{"formula": "reaction CO* → C* + O* on Al/Cu-terminated θ-CuAl2(101)", "xc": "rev-vdW-DF2", "remark": "this method missed its lab check", "reaction barrier measured from the adsorbed reactant [eV]": 0.57, "ETS relative to the gas-phase reactant [eV]": -0.13}
{"formula": "(101) surface of α-cristobalite SiO2 with 4.9 Q³ silanols/nm²", "case": "band of the antisymmetric Si-C stretch of CH3 bonded to Si (mixed with the motion of the slab's own bonds; rock of CH3 bonded to Si; 2 modes per cell) at the reacting site before the step O-SiMe3* + MoO2Cl2 → O-MoO2Cl* + SiMe3Cl (earlier: SiMe3(NMe2) binds at O-H and loses NMe2 as HNMe2), 1.6 nm² cell", "xc": "rev-vdW-DF2", "remark": "such values missed their lab check in r2SCAN+rVV10; less sure, as it couples to atoms that were held", "intensity-weighted average harmonic wavenumber [1/cm]": 671}
{"formula": "SiH3N(CH3)2* → SiH2N(CH3)2* + H* on Co/Si-terminated CoSi(100) with 3.4 preadsorbed CO per nm²", "case": "1.17 nm² cell", "xc": "rev-vdW-DF2", "remark": "this method missed its lab check on clean surfaces' barriers", "ETS relative to the gas-phase reactant [eV]": -2.14}
{"formula": "Ge–Si bond cleavage in Ge(SiH3)3-SiH3 (a cluster model of SiGe) by aqueous F⁻ in the presence of NH4⁺", "case": "3 further explicit waters, etchant at 1 mol/L, its parts already together, direct path with no adduct", "xc": "r2SCAN-D4/SMD//B3LYP-D4", "remark": "this method missed its lab check; the change with temperature is unreliable; a lower path may exist; ωB97M-V's barriers for Ge and SiGe are far above those from measured etch rates", "log10 of the Eyring rate constant per bond (s⁻¹) at 80 °C and 1 M preassociated etchant": -17.7}
{"formula": "amorphous multicomponent oxide with In, Ga and Zn cations in a mole ratio of 1:4:1", "case": "O atom (bonded to 2 In and 1 Ga; 3.91 Å from the defect) at interstitial H (charge -1; as H on metal; nearest metals Zn at 1.8 Å, In at 1.9 Å, Ga at 2.9 Å, Zn at 2.9 Å and In at 3.1 Å)", "xc": "r2SCAN", "remark": "not checked against measurements; a learned potential made the glass; usually not the lowest form at this charge; without the cell's charged background, about 0.2 eV higher per unit of positive charge; with the core hole its sign may differ", "initial-state contribution to the O 1s binding energy shift from the average over O atoms in the defect-free film [eV]": -0.12, "change in the atom's initial-state O 1s binding energy on introducing the defect [eV]": -0.03}
{"formula": "reaction Ir(C2H4)2(acac)* → Ir(CH3C(O)CC(CH3)O)(C2H4)2* + H* on Ir(111) precovered with 11.2 Al per nm²", "case": "1.61 nm² cell, acac: acetylacetonate", "xc": "harmonic transition-state theory on RPBE//rev-vdW-DF2", "remark": "the barrier may be too high, as the path starts above the reactants' lowest state; the surface itself rearranges; the search may have missed a lower arrangement of the layer; may be too fast, as any rise to the separated fragments isn't counted", "log10 of the reactive sticking probability at 300 °C": -11.2}
{"formula": "clean p(2×2)-reconstructed Si0.5Ge0.5(100) surface with asymmetric dimers", "case": "surface Si atom (bonded to 3 Ge, and to O of the adsorbate; 1.6 Å below the adsorbate-free surface's top heavy atom) beside adsorbed atomic O, coverage 0.82 per nm²", "xc": "r2SCAN on r2SCAN+rVV10 geometries", "remark": "one random arrangement of the alloy; a bond of the surface opens", "Si Bader charge (ground state) [e]": 1.06, "Bader charge on core-ionised Si, counting the hole's positive charge [e]": 0.36}
{"formula": "single Rh adatom at a square-microfacet (A-type) step on the Hf(0001) surface", "xc": "transition-state theory on r2SCAN+rVV10 with PBEsol's prefactor", "remark": "this method missed its lab check on barriers; the slab's magnetism may be an artefact", "hop-over (roll-over) step-descent rate per path at 25 °C [s⁻¹]": 0.0016, "hop-over (roll-over) step-descent rate per path at 100 °C [s⁻¹]": 1.8, "hop-over (roll-over) step-descent rate per path at 250 °C [s⁻¹]": 5600, "hop-over (roll-over) step-descent rate per path at 400 °C [s⁻¹]": 480000}